DFT results

We ran DFT (r2SCAN) on a slab cut parallel to the (100) plane of Mo2 Ni1 Ru1 (~8 Å thick ({110} of the parent tetragonal lattice), outermost Ni replaced by Cu) and found that its DOS near EF (about ±0.2 eV) is 0.858 states/eV per atom. We ran EAM (force field) on tetragonal Ag4 Pd5 (space group I4/mmm, No. 139) and found that its mean atomic volume is 15.6 Å³ per atom. When a freestanding sheet of orthorhombic Cl2 Ti1 (space group Fmm2, No. 42) (thickness of 4 layers) is calculated with HSE06+D3, the ⟨dNN⟩ is 2.436 Å, the out-of-plane distance between the outermost atoms is 22.55 Å and the average interlayer spacing is 6.467 Å. We ran DFT (PBEsol) on monoclinic Bi1 In3 Sn1 (space group C2/m, No. 12) and found that its a is 11.67 Å, its cell length b is 4.322 Å, its lattice constant c is 10.75 Å, its crystallographic density Dx is 8.236 g/cc, its ⟨dNN⟩ is 3.205 Å and its interaxial angle β in the conventional cell is 91.47 degrees. When a freestanding sheet of monoclinic Cd1 P1 S1 Se2 (space group C2/m, No. 12) (1 monolayer) is calculated with LDA+SOC, the effective mass of electrons is 0.20 m_0. We ran r2SCAN+rVV10 on a neutral native Zn interstitial in monoclinic F5 V1 Zn1 (space group C2/c, No. 15) (28 atoms/cell) and found that its net spin magnetic moment per cell is 10 μB and its largest on-site spin moment is 2.086 μB. When the (11-20) surface of hexagonal Au1 C2 Cr4 Ge1 (space group P-6m2, No. 187) (slab thickness = 5.8 Å) is calculated with hybrid DFT (HSE06) (remark: doubtful), the WF is 4.35 eV. We ran r2SCAN+SOC on trigonal Au3 Bi3 In4 (space group P3m1, No. 156) (remark: doubtful) and found that its DOS near EF (about ±0.2 eV) is 0.399 states/eV per atom. We ran optB88-vdW on a slab cut parallel to the (100) plane of Au1 Cu2 In4 (≈11-Å-thick layer, indices in the ordered crystal's lattice basis) and found that its WF is 4.40 eV. We ran DFT (PBEsol) on Sn substituting for Ti (site 1 of 2) in HfTi2Cr2N5 (space group R3m) (1 in 8) and found that its DOS near EF (about ±0.4 eV) is 0.470 states/eV per atom, its spin polarization near the Fermi level is 18.74 %, its net spin magnetic moment per cell is 17.68 μB and its largest on-site spin moment is 2.160 μB. We ran BEEF-vdW on monoclinic Al1 C3 Mo1 Nb2 (space group Cm, No. 8) and found that its DOS near EF (about ±0.4 eV) is 0.373 states/eV per atom. We ran hybrid DFT (HSE06) on the neutral N vacancy (site 2 of 3) in monoclinic As3 In8 N3 P2 (space group Pm, No. 6) (32-site supercell, all Δμ = 0 relative to the elemental phases) (remark: doubtful: it includes the strain energy of another functional's geometry) and found that its energy of formation is 0.11 eV. We ran r2SCAN+rVV10 on orthorhombic Co1 P1 Sc1 (space group Pnma, No. 62) and found that its DOS near EF (about ±0.4 eV) is 0.657 states/eV per atom. When a slab cut parallel to the (110) plane of Mo1 O2 (t ≈ 10 Å, outermost O atoms replaced with S) is calculated with DFT (PBEsol), the calculated energy band gap is 0.00 eV. We ran MACE-MPA-0 (machine-learned potential) on Na incorporated on the Sn sublattice in stannite Cu2ZnSnSe4 (1 in every 4 substituted) and found that its substitution energy is 0.38 eV. We ran vdW-DF on the (001) surface of Ba2PbF6 (space group Immm) (6.4 Å film) and found that its valence band maximum below the vacuum level is 5.14 eV. When the (010) surface of PbSnS2 (space group C2/m) (4.1 Å film) is calculated with DFT (PBEsol), the conduction band minimum below the vacuum level is 3.31 eV. When monoclinic Ir2 Ni1 Pt2 (space group C2/m, No. 12) is calculated with DFT (PBEsol), the mean atomic volume is 13.8 Å³ per atom. When Ti incorporated on the Hf sublattice in Heusler HfNi2Sn (1 in every 8 substituted) is calculated with r2SCAN+SOC, the DOS near EF (about ±0.4 eV) is 0.505 states/eV per atom. We ran DFT (PBEsol) on Zn incorporated on the Li sublattice in tetragonal Cd2 Ga1 Li1 Se4 (space group I-4, No. 82) (1 in every 4 substituted) and found that its calculated largest Eg near the Fermi energy is 1.039 eV and its calculated HOMO-LUMO gap is 0.000 eV. We ran DFT-LDA on Br incorporated on the Te sublattice in rhombohedral Bi1 La1 Te1 Y1 (space group R3m, No. 160) (1 in every 7 substituted) and found that its DOS near EF (about ±0.4 eV) is 0.438 states/eV per atom. When the neutral In vacancy in tetragonal In2 Rh2 Zn1 (space group P4/mbm, No. 127) (30-site supercell, all Δμ = 0 relative to the elemental phases) is calculated with DFT (r2SCAN) (remark: doubtful), the energy of formation is 1.86 eV. When NbAuAl (space group I4mm) is calculated with DFT (r2SCAN), the ΔHf is -0.34 eV atom⁻¹. We ran SevenNet-l3i5 (machine-learned potential) on tetragonal Mo1 Pd7 (space group I4/mmm, No. 139) and found that its mean atomic volume is 15.4 Å³ per atom. We ran DFT (r2SCAN) on the neutral Ge vacancy in trigonal Au6 Ba2 Ge3 (space group P31m, No. 157) (33 atoms/cell) and found that its average nearest-neighbor outward relaxation at the defect site is -0.100 Å and its largest displacement of a host atom is 1.621 Å. We ran hybrid DFT (HSE06) on the (010) surface of Ca2SnTe3 (space group Immm) (9.5 Å film) and found that its calculated minimum direct band gap is 1.834 eV. We ran DFT (PBEsol) on the (110) surface of CuV2O6 (space group P-1) (6.4 Å film) and found that its valence band maximum below the vacuum level is 7.31 eV. We ran DFT (r2SCAN) on Mn3Fe3Co (space group R3m) (remark: not the ground state; doubtful) and found that its mean atomic volume is 13.1 Å³ per atom. We ran hybrid DFT (HSE06) on the (1 0 0) surface of tetragonal Ag1 Au1 In1 Pd1 (space group I-4m2, No. 119) (slab thickness = 8.3 Å) and found that its DOS near EF (about ±0.2 eV) is 0.298 states/eV per atom. When the (0 0 1) surface of tetragonal Co1 Fe6 (space group I4/mmm, No. 139) (slab thickness = 9.8 Å) is calculated with BEEF-vdW (remark: doubtful: it includes the strain energy of another functional's geometry), the surface energy σ is 2.41 J/m². We ran DFT (PBEsol) on the (0 1 0) surface of monoclinic La1 Sb6 Y5 (space group C2/m, No. 12) (slab thickness = 13.1 Å) and found that its surface energy σ is 1.18 J/m². We ran rVV10 on a freestanding sheet of monoclinic VTe2 (thickness of 2 layers) (remark: doubtful) and found that its cleavage energy Ecl is 0.57 J/m².